Simulation summary

Task: estimate the r2SCAN+rVV10 result for a surface Ti atom (bonded to 5 O, and to N of the adsorbate; 0.9 Å below the adsorbate-free surface's top heavy atom) beside reacted Hf(NMe2)4 (split into C6H18HfN3 (on O and Ti) and C2H6N (on Ti)) on clean rutile TiO₂(110) (coverage 0.87 per nm²) (remark: other products may be lower).
Answer: min. Ti-O bond distance 1.94 Å, max. Ti-O bond distance 2.40 Å and titanium–nitrogen bond distance to the adsorbate 1.88 Å